First-principles data

crystal & symmetry & method & result \\
\hline
tetragonal rubidium thallium vanadium chloride RbTlVCl$_{4}$ & I4mm, No. 107 & r2SCAN+U+rVV10 & mean Bader atomic volume of rubidium 27.5 Å³; mean Bader atomic volume of thallium 32.1 Å³; mean Bader atomic volume of vanadium 11.0 Å³; mean Bader atomic volume of chlorine 29.9 Å³ \\
hexagonal Ca-Ni-Al compound CaNi$_{2}$Al$_{3}$ & P6/mmm, No. 191 & r2SCAN & mean Bader atomic volume of calcium 13.3 Å³; mean Bader atomic volume of nickel 23.1 Å³; mean Bader atomic volume of aluminum 12.4 Å³ \\
La14YSn & P4/mmm & r2SCAN & mean Bader atomic volume of lanthanum 35.3 Å³; mean Bader atomic volume of yttrium 30.3 Å³; mean Bader atomic volume of tin 42.1 Å³ \\
CuNaK$_{2}$F$_{6}$ elpasolite & - & r2SCAN & mean Bader atomic volume of potassium 18.5 Å³; mean Bader atomic volume of sodium 7.3 Å³; mean Bader atomic volume of copper 6.9 Å³; mean Bader atomic volume of fluorine 14.3 Å³ \\
orthorhombic zirconium chromium silicide ZrCrSi$_{2}$ & Immm, No. 71 & r2SCAN & mean Bader atomic volume of zirconium 13.6 Å³; mean Bader atomic volume of chromium 11.6 Å³; mean Bader atomic volume of silicon 17.5 Å³ \\
orthorhombic Sr$_{5}$SiSb$_{2}$ & Pnma, No. 62 & r2SCAN+rVV10 & mean Bader atomic volume of strontium 23.0 Å³; mean Bader atomic volume of silicon 52.5 Å³; mean Bader atomic volume of antimony 58.2 Å³ \\
tetragonal Ni-Pt-Zn compound Ni$_{4}$PtZn$_{5}$ & P4/mmm, No. 123 & r2SCAN & mean Bader atomic volume of nickel 12.2 Å³; mean Bader atomic volume of platinum 17.5 Å³; mean Bader atomic volume of zinc 11.0 Å³ \\
PdN2Se & Cmcm & r2SCAN+rVV10 & mean Bader atomic volume of palladium 21.6 Å³; mean Bader atomic volume of nitrogen 18.7 Å³; mean Bader atomic volume of selenium 28.0 Å³ \\
cubic Ca-Zn-In compound CaZn$_{2}$In & Fm-3m, No. 225 & r2SCAN & mean Bader atomic volume of calcium 13.5 Å³; mean Bader atomic volume of zinc 21.0 Å³; mean Bader atomic volume of indium 25.4 Å³ \\
monoclinic copper gold germanide CuAu$_{5}$Ge & C2/c, No. 15 & r2SCAN & mean Bader atomic volume of copper 11.7 Å³; mean Bader atomic volume of gold 19.3 Å³; mean Bader atomic volume of germanium 13.8 Å³ \\
orthorhombic Ni-Rh-Cu compound NiRhCu$_{14}$ & Amm2, No. 38 & r2SCAN & mean Bader atomic volume of nickel 11.3 Å³; mean Bader atomic volume of rhodium 15.2 Å³; mean Bader atomic volume of copper 11.3 Å³ \\
ZrIn2 & Cmmm & r2SCAN & mean Bader atomic volume of zirconium 17.9 Å³; mean Bader atomic volume of indium 24.3 Å³ \\